Simulation summary

crystal, space group, case, theory, remark, heat of formation [eV atom⁻¹], measured
InSb₄Te₇, No. 164, -, r2SCAN+rVV10, -, -0.17, -
Ag₂P₂O₇, No. 12, -, BEEF-vdW, doubtful: it includes the strain energy of another functional's geometry, -1.43, -
FeCo₄Pt₆Ni, No. 25, -, vdW-DF2, doubtful: it includes the strain energy of another functional's geometry, 0.06, -
HfZr2VS8, C222, -, WC, -, -1.33, -
Y₂VAsO₈, No. 82, -, AM05, -, -2.64, -
NiTe2, Cmcm, -, r2SCAN+rVV10, -, -0.18, "NiTe2 (P-3m1): formation enthalpy = -21 kcal/mol, or -0.304 eV/atom (298 K)"
Ti4IrAl5, P4/mmm, -, DFT-PBEsol, -, -0.51, -
CrZn, P4/nmm, -, MACE-MPA-0 (machine-learned potential), -, 0.12, -
Ba5Mn5O13, P4/m, -, DFT (r2SCAN), -, -2.55, -
MoRuCoAl, Pmmm, -, DFT (LDA), -, -0.17, -
Ti₃NbSi₂, No. 65, -, DFT-PBEsol, -, -0.72, -
Y₂Ag₂MgGa₂, No. 2, P1̄ ordering, DFT (r2SCAN), -, -0.40, -
LiInGa₄Se₈, No. 111, -, DFT-PBEsol, -, -0.63, -
Hf₂Se₅S, No. 6, -, PET-OMAD-S (machine-learned potential), doubtful: it includes the strain energy of another functional's geometry, -1.06, -
magnesium tin nitride, No. 8, -, vdW-DF-cx, doubtful: it includes the strain energy of another functional's geometry, -0.52, -
HfMo3N2, P4mm, -, PET-OMat-S (machine-learned potential), -, -0.68, -